Calculated properties

magnesium hafnium zirconium oxide (Mg2HfZrO6) (I4/m)
functional: SevenNet-0 (machine-learned potential)
remark: without LO-TO splitting
top zone-centre optical mode: 895 1/cm

cubic strontium titanium trioxide (Pm-3m)
functional: PBE0
calculated energy gap: 4.01 eV
lab value: band gap = 3.25 eV (cubic perovskite)

CuAu-ordered AlGaAs2
functional: DFT (LDA)
ΔE relative to Cm: -6.17 meV atom⁻¹

GeSnSTe (P4/mmm), at 4 gigapascals
functional: PET-OMat-S (machine-learned potential)
mean atomic volume: 25.1 Å3/atom